Computed values

[r²SCAN+rVV10] CsAlP2Se4S3 [C2]: nearest neighbours (P–S) = 2.03 Å, nearest neighbours (P–Se) = 2.18 Å, nearest neighbours (Al–S) = 2.40 Å, nearest neighbours (Cs–S) = 3.47 Å
[r2SCAN] Ca2MgRu2 [Immm]: nearest neighbours (Ru–Ru) = 2.39 Å, nearest neighbours (Mg–Ru) = 2.67 Å, nearest neighbours (Ca–Ru) = 3.09 Å
[r2SCAN] YScRh2 [P4/mmm]: nearest neighbours (Sc–Rh) = 2.87 Å, nearest neighbours (Y–Rh) = 2.87 Å
[r2SCAN] NiRh3Ir12 [P4/mmm]: nearest neighbours (Ir–Ir) = 2.68 Å, nearest neighbours (Ni–Ir) = 2.68 Å, nearest neighbours (Rh–Ir) = 2.70 Å